DFT results

When ZrRhAl₅ (P4/mmm, #123) is calculated with DFT-r2SCAN, the mean atomic volume is 16.8 Å^3/atom.